DFT results

crystal	symmetry	theory	near-Fermi-level density of states (DOS, window half-width ≈ 0.4 eV) [states/eV per atom]
TiW<sub>6</sub>	R-3m	vdW-DF3-opt2	0.470